Simulation summary

An O atom (in CO; bonded to C, and to 3 Ta of the surface) of the adsorbed product of the step Ru(dmbd)(CO)3 → Ru(dmbd)(CO)2* + CO* (dmbd = 2,3-dimethylbutadiene) on bare Ta(110) (coverage 0.81 per nm²) was studied in r²SCAN ΔSCF on r²SCAN+rVV10 geometries (remark: not checked against measurements; the product may have lower forms), where its core-level O 1s binding-energy shift (relative to O bonded to C in gaseous Ru(dmbd)(CO)3, after adding the adsorbate-free surface's work function) equals -2.01 eV, its initial-state part of the O 1s shift (relative to O bonded to C in gaseous Ru(dmbd)(CO)3, after adding the adsorbate-free surface's work function) equals 1.04 eV and its final-state (screening) part of the O 1s shift (relative to O bonded to C in gaseous Ru(dmbd)(CO)3, after adding the adsorbate-free surface's work function) equals -3.05 eV.

The band of the symmetric C-H stretch of CH2 bonded to C and N (mixed with the antisymmetric C-H stretch of CH3 bonded to C; the higher in wavenumber of 2 such; one mode per cell) at the reacting site after the step Hf(NEtMe)4 → Hf(NEtMe)3* + NEtMe* on bare α-quartz SiO2(0001), closed by siloxane bridges (1.4 nm² surface cell) was studied in r²SCAN+rVV10 (remark: the product may have lower forms), where its mean length of the stretching bonds equals 1.086 Å, its Cartesian force constant between the bond's two atoms (along the bond) equals 31.5 eV/Å² and its share of the named motion in the band equals 79 %.

Within r²SCAN+rVV10, a free-standing (101) slab of tetragonal (P42/nmc) ZrO2 with 5 cation layers (indices w.r.t. 3.6×3.6×5.2 Å cell, 2×1 in-plane repeat, clean) (remark: not checked against measurements) is found to have a spacing between cation layers 1 and 2 (counted from the surface, mean of both faces) of 2.905 Å and a spacing between cation layers 2 and 3 (counted from the surface, mean of both faces) of 2.948 Å.

Within rev-vdW-DF2//r²SCAN+rVV10, the reaction Mo(PhEt)2 → C16H19Mo* + H* (by C-H scission; Mo(PhEt)2 = bis(ethylbenzene)molybdenum) at a full inhibitor layer of trimethoxy(propyl)silane (bound by Si(nPr)(OMe)3 → SiC5H13O2* + CH2O* + ½ H2; 2.0 per nm²), less one molecule per cell, on bare Mo(110) slab (surface cell area 1.54 nm²) (remark: not checked against measurements) is found to have a reaction energy (from the separated reactants to the adsorbed products) of -2.19 eV.

Al(CH3)2F(a) → Al(CH3)2(a) + F(a) on CoAl(110)-Al/Co was studied in r²SCAN+rVV10//rev-vdW-DF2 (remark: this method puts whole depositions too far uphill; the slab's lower magnetic state isn't used), where its reaction energy (each species adsorbed separately) equals 0.33 eV.

The point defect Sb_C in diamond (carbon) (net magnetization 0 μB (q = +1), 1 μB (q = 0)) was studied in DD-r²SCAN (remark: such values missed their lab check), where its emission width at 0 K (electron capture at charge +1) equals 0.07 eV and its emission width at 0 K (hole capture at charge 0) equals 0.27 eV.

Within RPBE//r²SCAN+rVV10, the etch step (*Ge)(*Si)(*SiH)SiF + HF(g) + H2O(g) → (*Ge)(*Si)SiF2 + *SiH2 + H2O(g) (HF breaking the Si-Si dimer bond, with H2O as the proton's relay; Ge in place of one of the site's Si neighbours) on silicon (100)-(2×1) with a single hydrogen on each dimer atom (1.18 nm² supercell) (remark: r2SCAN+rVV10 missed its lab check on barriers) is found to have an activation barrier (from the adsorbed state) of 1.44 eV, a transition-state energy (relative to the separated reactants) of 1.14 eV and a reverse barrier (from the adsorbed products) of 2.03 eV.

Within ωB97X-D3(BJ), gaseous SbCl5 (name: antimony pentachloride) is found to have a zero-point energy of 0.185 eV, a lowest harmonic wavenumber of 64 cm-1 and a highest harmonic wavenumber of 423 cm-1.

Within r²SCAN+rVV10, a restructured amorphous Si3N4 surface bearing NH2 and NH following uptake of 1.7 HCl per nm² (1.16 nm² supercell) (remark: a rebuilt layer, which a real surface needn't reach; from a provisional projection; one patch of a glass that a learned potential made) is found to have a mean ICOHP of the intact back bonds to N before the modification (lifted surface Si bonded to 1 Cl of the added atoms) of -8.31 eV and a mean ICOHP of the intact back bonds to N after the modification (lifted surface Si bonded to 1 Cl of the added atoms) of -8.08 eV.

the Σ9 (111)/(-1-15)[1-10] asymmetric tilt grain boundary in fcc Ir was studied in LAK + Landauer transport (remark: the same calculation in r2SCAN missed its lab check), where its specific resistance equals 0.536 fΩ m², its mean electron reflection probability (incident from the (111) grain) equals 48.9 %, its mean electron reflection probability (incident from the (-1-15) grain) equals 52.7 % and its Landauer conductance per area equals 0.9475 ×10¹⁵ S/m².

Within PBEsol (partly with r²SCAN force constants) + T-matrix and Boltzmann transport, Al on Hf's site in monoclinic HfO2 (space group P21/c) (charge -1, no free-carrier scattering, averaged over directions) (remark: the same calculation in r2SCAN missed its lab check on dopants that give free carriers; the defect's scattering is probably a little low; the host's anharmonic force constants fit less well than usual) is found to have a threshold defect concentration (lowering the lattice thermal conductivity at 300 K by 10%) of 6.1e+19 cm⁻³ and a threshold defect concentration (lowering the lattice thermal conductivity at 300 K by 50%) of 9.2e+20 cm⁻³.

A C atom (bonded to 3 H and C; one of 4 alike) of intact adsorbed Zr(NEtMe)4 on surface-hydroxylated (0001) α-Al2O3 (areal density of bridging OH = 15.3 nm⁻²) (adsorbate coverage of 0.73 per nm²) was studied in r²SCAN+rVV10, where its bond length C-H equals 1.09 Å, its bond length C-C equals 1.53 Å and its height above the adsorbate-free surface's top heavy atom equals 3.1 Å.

Within r2SCAN, a Zn atom (neighbours O at 1.91, 1.96, 1.96 and 2.19 Å; nearest metal Ga at 2.69 Å; 2.92 Å from the defect) at an O vacancy (charge +1; the missing O was bonded to 1 In, 1 Ga and 2 Zn; nearest metals Zn at 2.1 Å, Ga at 2.2 Å, In at 2.4 Å, Zn at 2.9 Å and Zn at 2.9 Å) in a-InGaZnO4 (low density, 4.75 g/cc) (remark: a learned potential made the glass; this form is never the stable one in HSE06) is found to have a net s spin on the atom (in its PAW sphere) of 0.004 electrons, a net p spin on the atom (in its PAW sphere) of 0.004 electrons and a net d spin on the atom (in its PAW sphere) of 0.003 electrons.

In2O3 (Ia-3) with F on 4.17% of the O sites (1.9×10²¹ cm⁻³) (periodic array of neutral dopants, at the undoped r2SCAN lattice, no spin-orbit coupling) was studied in LAK on r²SCAN geometries (remark: not checked against measurements), where its shift of the valence band edge on doping (aligned at the host's cores) equals -0.050 eV, its spectral weight kept by the valence band edge equals 96 %, its share of the valence band edge on F equals 0.1 %, its shift of the conduction band edge on doping (aligned at the host's cores) equals -0.126 eV, its spectral weight kept by the conduction band edge equals 99 % and its share of the conduction band edge on F equals 0.7 %.

the reaction CCHCHCCHC* → CHCCHCHC* + C* on Si-terminated C49-TiSi2(021) (axes a < c < b) was studied in harmonic transition-state theory on RPBE//rev-vdW-DF2, where its log10 of the forward rate constant in s⁻¹ (200 °C) equals -4.3, its log10 of the forward rate constant in s⁻¹ (300 °C) equals -1.2, its log10 of the forward rate constant in s⁻¹ (400 °C) equals 0.9 and its log10 of the backward rate constant in s⁻¹ (300 °C, per site at unit coverages) equals -1.6.

Within RPBE ΔSCF on r²SCAN+rVV10 geometries, a C atom (bonded to 3 H and Al; one of 2 alike) of intact adsorbed AlHMe2 on clean RuAl(110) surface (adsorbate coverage of 1.00 per nm²) (remark: its lab check passed, but had no case like this; partly dissociated, with a bond stretched by over 18%; at best metastable, as a reacted form is lower) is found to have a core-level C 1s binding energy (from the Fermi level, calibrated to one measured line) of 282.66 eV.

The point defect Be_In in bixbyite diindium trioxide (space group Ia-3, #206) (24d Wyckoff site, 6 O neighbors at an average of 2.19 Å, most favourable growth conditions, Δμ_Be = -4.85 eV and Δμ_In = -2.98 eV relative to the elemental phases) was studied in r²SCAN with HSE06 band edges (remark: not checked against measurements), where its formation energy with Fermi level at valence band top (charge +3) equals 0.75 eV, its formation energy with Fermi level at valence band top (charge +2) equals 1.29 eV, its formation energy with Fermi level at valence band top (charge +1) equals 2.13 eV, its formation energy with Fermi level at valence band top (charge -1) equals 4.90 eV and its formation energy with Fermi level in mid gap equals 3.43 eV.

polar orthorhombic (Pca21) HfO2 with La on 6.25% of the cation sites and Ta on 6.25% of the cation sites (fully relaxed Hf28La2Ta2O64 supercell, one special quasi-random structure) was studied in HSE06, where its mean static permittivity (at fixed strain) equals 22.8, its static permittivity along the long axis a (at fixed strain) equals 19.8, its static permittivity along b (at fixed strain) equals 25.1 and its static permittivity along the polar axis c (at fixed strain) equals 23.5.

Within PBEsol, antipolar orthorhombic (Pbca) ZrO2 with Ge on 12.5% of the cation sites, with the dopants clustered on neighbouring sites (fully relaxed Zr28Ge4O64 supercell) (remark: not checked against measurements) is found to have an energy relative to the polar Pca21 phase of 56.4 meV per formula unit.

gaseous H2O (name: water) was studied in ωB97M-V//ωB97X-D3(BJ), where its change in the cation's energy on relaxing from the neutral's geometry equals -0.10 eV.

Within r²SCAN+rVV10, an unsupported 4-cation-layer (111) slab cleaved from ferroelectric o-Hf0.5Zr0.5O2 (Pca21) ([001] polar axis, Hf and Zr on alternating atomic planes, adsorption of 4 H2O per face plus transfer of 1 H⁺ from the positive to the negative face in each 45 Å² cell) (remark: not checked against measurements) is found to have a mean bond length of OH bound to 2 cations (at the polarization's negative face) of 2.21 Å, a mean Bader charge of OH bound to 2 cations (at the polarization's negative face) of -0.70 e, a mean Bader charge of H2O bound to no cations (at the polarization's negative face) of -0.02 e, a mean bond length of H2O bound to 1 cation (at the polarization's negative face) of 2.32 Å and a mean Bader charge of H2O bound to 1 cation (at the polarization's negative face) of 0.01 e.

Within RPBE//rev-vdW-DF2, NH* → H* + N* on Co/Si-terminated CoSi2(110) is found to have an activation barrier from the adsorbed reactant of 1.73 eV.

Within r²SCAN + Boltzmann transport with a constant mean free path, Pd2SrP2 (space group I4/mmm, #139) (crystal structure from r2SCAN) (remark: not checked against measurements) is found to have a transverse orbital magnetoresistance Δρ/ρ (averaged over three axes, with field times mean free path at 100 T nm) of 0.27 %, a transverse orbital magnetoresistance Δρ/ρ (averaged over three axes, with field times mean free path at 1000 T nm) of 14 %, a longitudinal orbital magnetoresistance Δρ/ρ (averaged over three axes, with field times mean free path at 100 T nm) of 0.19 % and a longitudinal orbital magnetoresistance Δρ/ρ (averaged over three axes, with field times mean free path at 1000 T nm) of 11 %.

The P_C-Sc_Si associate in 4H-carborundum (4H, q = +1, Cs (nearly C_3v)) was studied in PBEsol at r²SCAN's lattice, where its mean distance from P to 3 Si neighbours (for the defect's P) equals 2.153 Å.

Within rev-vdW-DF2, SiH3SiHSiH3 adsorbed on the Si-terminated TiSi(210) surface (b < c < a) is found to have a shortest bond from adsorbate Si to surface Ti of 2.46 Å, a shortest bond from adsorbate H to surface Ti of 1.88 Å, a shortest bond from adsorbate Si to surface Si of 2.46 Å, a longest Si-H bond length within the adsorbate of 1.63 Å and a longest Si-Si bond length within the adsorbate of 2.58 Å.

Within r2SCAN, an In atom (with a share of the trapped electrons; neighbours O at 2.11, 2.11, 2.35 and 2.43 Å; nearest metal Ga at 2.74 Å; 2.82 Å from the defect) at interstitial H (charge -1; as a hydroxyl; nearest metals In at 2.5 Å, In at 2.7 Å, Zn at 2.7 Å, In at 2.8 Å and Ga at 3.0 Å) in amorphous mixed oxide of indium, gallium and zinc in the atomic proportions 2:1:1 (remark: a learned potential made the glass; metals trap two of the electrons, and in HSE06 such forms are almost never as stable as charge +1; includes a lasting rearrangement of the glass) is found to have a gain of s electrons in the atom's sphere (relative to the same atom without the defect) of 0.12.

Within PBE0-D3(BJ), the gas-phase reaction Ba(iPrCp)2 → Ba(iPrCp) + iPrCp is found to have a shortest Ba-C distance to the leaving ligand in the reactant of 2.896 Å, a longest Ba-C distance to the leaving ligand in the reactant of 2.955 Å, a total Wiberg-Mayer bond order to the leaving ligand of 0.37, a Bader charge on the leaving ligand in the reactant of -0.72 e and an electronic dissociation energy to unrelaxed fragments of 390 kJ/mol.

Within LDA, B-doped wurtzite GaN with B on 4.17% of cation sites (single-domain (0001) epitaxial film, 0% biaxial strain, alloy modeled by one Ga46B2N48 SQS) (remark: not checked against measurements) is found to have an elastic constant C11 of 376 GPa, an elastic constant C12 of 140 GPa, an elastic constant C13 of 102 GPa, an elastic constant C33 of 420 GPa and an elastic constant C44 of 100 GPa.

Within transition-state theory on optB88-vdW//r²SCAN+rVV10 (no better than guessing on published processes), the initial uptake of dicarbonyl(cyclopentadienyl)(ethyl)ruthenium after the inhibitor (dimethylamino)trimethylsilane (100 Pa; a full layer wherever it stays) on pristine Cu(111) against a methylated amorphous SiO2 model of SiOCH bearing 2.8 Si-CH3 and 1.4 OH groups per nm² (precursor pressure of 10 Pa) (remark: r2SCAN+rVV10 missed its lab check on sticking probabilities; first steps on ideal surfaces, not a film's selectivity; one patch of a glass that a learned potential made; the limits are for a further step that takes 1 s or no time; the slab may have a lower form; this approach missed its lab check on selectivity; uptake on Cu(111) may be too low) is found to have a lower limit of log10 of the uptake rate on Cu(111) over that on SiOCH (150 °C) of 6.8, a lower limit of log10 of the uptake rate on Cu(111) over that on SiOCH (250 °C) of 4.8, a lower limit of log10 of the uptake rate on Cu(111) over that on SiOCH (350 °C) of 2.6, a upper limit of log10 of the uptake rate on Cu(111) over that on SiOCH (150 °C) of 11.7, a upper limit of log10 of the uptake rate on Cu(111) over that on SiOCH (250 °C) of 8.9 and a upper limit of log10 of the uptake rate on Cu(111) over that on SiOCH (350 °C) of 7.3.

The Va_Ca-H_i associate in fluorite calcium difluoride (ground-state configuration in each charge state) was studied in HSE06 (remark: not checked against measurements), where its change in formation energy at a hydrostatic volume change of -1.5% (charge -1, Fermi level at the valence band top) equals 77 meV, its change in formation energy at a hydrostatic volume change of +1.5% (charge -1, Fermi level at the valence band top) equals -86 meV, its change in formation energy at -2% biaxial strain in the (001) plane in the most favourable orientation (charge -1, Fermi level at the valence band top) equals 29 meV, its change in formation energy at +2% biaxial strain in the (001) plane in the most favourable orientation (charge -1, Fermi level at the valence band top) equals -371 meV, its change in formation energy at -1% strain under uniaxial stress along [110] in the most favourable orientation (charge -1, Fermi level at the valence band top) equals 4 meV and its change in formation energy at +1% strain under uniaxial stress along [110] in the most favourable orientation (charge -1, Fermi level at the valence band top) equals -48 meV.

Within transition-state theory on HSE06-D3(BJ)//r²SCAN+rVV10, the reaction RuO3(OH)* + H2 → (RuO3(OH)·H2)* (with its H-H bond parted) on Cu2O(100) with 5.6 bridging OH per nm² (a model of copper's native oxide), carrying the product of O-H* + RuO4 → O-RuO3(OH)* (1.43 nm² cell, gas at 10 Pa) (remark: not checked against measurements; the precursor's own reaction is doubtful) is found to have a Arrhenius activation energy of the reaction from the adsorbed state (250 °C) of 1.06 eV, a log10 of the rate constant of the reaction from the adsorbed state in s⁻¹ (250 °C) of 0.6, a log10 of the reverse rate constant in s⁻¹ (250 °C) of -20.8 and a log10 of the reaction probability per collision (250 °C) of -12.2.

Within HISS, a molecule of O2 occupying an interstice in an amorphous oxide of In and Ga in the atomic ratio 1:2 (relative to O2 gas with EF at the conduction band minimum, for a void-adjacent site whose q = 0 configuration is triplet O2 with neither O metal-bound) (remark: a learned potential made the glass; not checked against measurements, and a related check on crystals missed; without dispersion; one site in one model) is found to have a formation energy (charge 0) of 1.86 eV, a formation energy (charge -1) of -0.07 eV and a formation energy (charge -2) of -0.99 eV.